Relaxed structures from a DFT study of the aqueous cleavage of the Ge-O bond of Ge(OH)3-OGe(OH)3 (a cluster model of GeO2) by HF2⁻; 4 further explicit waters

They can include metastable forms and fragments. Learned potentials proposed many of the starting structures.

The reactants' complex (2 F, 2 Ge, 15 H and 11 O atoms, charge -1, singlet), relaxed in B3LYP-D4 in a continuum of water:
30
pbc="F F F"
O -3.132 1.098 1.126
Ge -1.967 0.029 0.325
O -1.663 0.639 -1.311
O -2.703 -1.569 0.359
O -0.431 -0.034 1.245
Ge 0.525 1.3 1.971
O 0.362 1.283 3.734
O -0.156 2.857 1.486
O 2.213 1.052 1.527
F -0.394 -1.05 -2.776
F 2.395 1.264 -1.056
O 1.796 -0.986 -1.714
O 1.065 -2.219 0.496
O -1.077 -3.088 -1.169
O 0.17 2.748 -1.201
H -2.759 1.979 1.3
H -1.183 -0.025 -1.896
H -2.173 -2.206 -0.199
H 0.686 0.46 4.135
H -0.068 2.95 0.495
H 2.336 1.131 0.536
H 2.056 0.006 -1.449
H 0.871 -0.984 -2.212
H 1.631 -1.487 -0.858
H 1.707 -2.516 1.159
H 0.56 -1.477 0.907
H -0.867 -2.402 -1.85
H -0.305 -3.051 -0.57
H 1.02 2.244 -1.207
H -0.515 2.055 -1.334

The products' complex (2 F, 2 Ge, 15 H and 11 O atoms, charge -1, singlet), relaxed in B3LYP-D4 in a continuum of water:
30
pbc="F F F"
O 1.316 -3.399 2.013
Ge 0.973 -1.978 1.011
O 1.586 -0.526 1.841
O -0.766 -1.866 0.683
O 1.889 -2.293 -0.469
Ge -0.228 0.847 -2.103
O -0.1 1.154 -3.871
O 0.781 1.772 -0.942
O -1.342 -0.421 -1.484
F 1.112 -0.486 -2.273
F -1.527 2.15 -1.996
O 3.203 0.841 -0.016
O -0.043 1.644 1.633
O -2.263 0.042 2.072
O -3.674 0.347 -0.265
H 1.1 -3.258 2.949
H 1.641 -1.642 -1.17
H -0.943 -1.35 -0.157
H 0.56 0.558 -4.257
H 1.667 1.366 -0.771
H -2.202 -0.038 -1.173
H -3.948 1.27 -0.376
H 0.946 0.235 1.841
H 2.773 0.308 0.69
H 0.192 1.806 0.681
H 0.24 2.433 2.119
H -1.572 0.736 1.993
H 3.668 0.19 -0.564
H -1.793 -0.752 1.732
H -3.246 0.31 0.629

An intermediate (2 F, 2 Ge, 15 H and 11 O atoms, charge -1, singlet), relaxed in B3LYP-D4 in a continuum of water:
30
pbc="F F F"
O 1.105 0.692 2.845
Ge 0.755 -0.342 1.459
O -0.959 -0.836 1.566
O 1.86 -1.715 1.591
O 1.067 0.498 -0.067
Ge 0.003 1.25 -1.294
O -0.155 -0.436 -2.303
O 0.82 1.893 -2.75
O -1.77 1.245 -1.118
F 0.173 2.941 -0.457
F 1.886 -1.669 -2.642
O 1.361 -3.187 -0.649
O -1.228 -2.347 -0.699
O -0.145 3.035 2.192
O -2.448 1.546 1.549
H 0.701 1.588 2.711
H -1.201 -1.403 0.791
H 0.044 3.127 1.228
H -0.699 -1.092 -1.794
H 1.083 2.814 -2.595
H -2.045 1.51 -0.206
H 0.77 -0.942 -2.482
H 1.698 -4.085 -0.779
H 1.644 -2.652 -1.453
H -0.373 -2.847 -0.671
H -1.92 -2.987 -0.923
H 0.024 3.902 2.59
H 1.752 -2.316 0.808
H -2.036 0.659 1.65
H -1.766 2.156 1.901

The reactants' complex (2 F, 2 Ge, 15 H and 11 O atoms, charge -1, singlet), relaxed in B3LYP-D4 in a continuum of water:
30
pbc="F F F"
O 2.078 -0.096 -0.034
Ge 0.997 -0.446 1.324
O 1.257 0.644 2.691
O 1.287 -2.149 1.764
O -0.723 -0.373 0.96
Ge -1.818 -0.552 -0.424
O -2.389 -2.224 -0.513
O -1.04 -0.022 -1.934
O -3.211 0.483 -0.119
F -0.611 2.588 2.56
F -2.063 2.712 0.777
O 2.065 2.496 -0.617
O -0.498 2.696 -1.441
O 0.038 -3.546 -0.361
O 1.122 -1.632 -2.155
H 2.104 0.885 -0.25
H 0.585 1.369 2.679
H 2.23 -2.362 1.86
H -1.072 2.771 -0.644
H -0.243 -0.592 -2.129
H -2.891 1.352 0.238
H -1.29 2.632 1.73
H 2.174 3.018 0.192
H 1.119 2.639 -0.896
H -1.608 -2.83 -0.465
H -0.643 1.771 -1.742
H 0.163 -4.507 -0.373
H 0.491 -3.223 0.449
H 0.783 -2.399 -1.644
H 1.608 -1.104 -1.482

An intermediate (2 F, 2 Ge, 15 H and 11 O atoms, charge -1, singlet), relaxed in B3LYP-D4 in a continuum of water:
30
pbc="F F F"
O 1.568 1.084 -1.932
Ge 1.898 0.902 -0.194
O 1.76 2.442 0.663
O 3.587 0.395 0.027
O 0.788 -0.286 0.517
Ge 0.728 -2.152 0.16
O 0.085 -2.42 1.839
O 2.516 -2.14 -0.156
O -0.446 -2.028 -1.185
F 0.744 -4.016 -0.081
F -2.239 1.997 -0.37
O -2.447 -1.471 2.189
O -0.365 3.85 -0.251
O -1.08 0.505 -2.163
O -1.326 0.761 1.49
H 0.608 0.914 -2.114
H 0.988 2.977 0.33
H 3.578 -0.586 -0.025
H 0.059 -3.376 2.006
H 2.819 -3.023 -0.417
H -0.653 -1.099 -1.436
H -3.027 -1.857 1.514
H -1.573 -1.926 2.073
H -1.777 1.293 0.691
H -1.101 3.191 -0.344
H -0.183 4.155 -1.153
H -1.565 0.506 -3.002
H -1.588 1.093 -1.541
H -0.459 0.35 1.115
H -1.897 -0.035 1.748

An intermediate (2 F, 2 Ge, 15 H and 11 O atoms, charge -1, singlet), relaxed in B3LYP-D4 in a continuum of water:
30
pbc="F F F"
O -2.76 1.925 -0.61
Ge -1.078 1.355 -0.741
O -0.633 1.04 -2.434
O -0.184 2.775 -0.185
O -0.892 -0.078 0.284
Ge 0.671 -1.223 0.679
O 1.224 -1.367 -1.018
O 1.278 0.075 1.791
O -0.471 -2.536 1.15
F 2.053 -2.278 1.298
F -2.395 0.055 2.21
O 2.197 0.861 -2.239
O 2.445 2.063 0.245
O -0.731 -1.63 -2.887
O -1.24 -1.984 3.838
H -3.398 1.261 -0.918
H -0.762 0.083 -2.674
H 0.776 2.591 -0.037
H 1.627 -0.547 -1.409
H 0.563 0.714 1.941
H -1.363 -2.327 0.83
H 1.276 1.096 -2.477
H 2.388 1.392 -1.435
H -1.775 -0.004 1.411
H 2.244 1.338 0.881
H 3.099 2.636 0.674
H -1.523 -2.039 -2.508
H -0.043 -1.69 -2.177
H -1.721 -1.203 3.507
H -0.873 -2.354 3.009

An intermediate (2 F, 2 Ge, 15 H and 11 O atoms, charge -1, singlet), relaxed in B3LYP-D4 in a continuum of water:
30
pbc="F F F"
O 1.563 0.959 -2.016
Ge 1.905 0.899 -0.283
O 1.763 2.447 0.534
O 3.545 0.319 0.02
O 0.747 -0.278 0.473
Ge 0.614 -2.24 0.134
O 0.079 -2.393 1.851
O 2.369 -2.147 -0.263
O -0.625 -2.044 -1.122
F 0.608 -4.074 -0.084
F -2.18 2.084 -0.586
O -2.511 -1.47 2.207
O -0.311 3.857 -0.383
O -1.071 0.447 -2.189
O -1.25 0.831 1.447
H 0.592 0.803 -2.18
H 0.996 2.989 0.183
H 3.505 -0.661 -0.052
H 0.045 -3.335 2.086
H 2.7 -3.01 -0.558
H -0.771 -1.112 -1.418
H -2.747 -1.513 3.146
H -1.615 -1.879 2.147
H -1.693 1.31 0.685
H -1.058 3.201 -0.498
H -0.125 4.192 -1.273
H -1.544 0.425 -3.034
H -1.558 1.104 -1.601
H -0.122 0.189 0.898
H -1.851 0.1 1.728
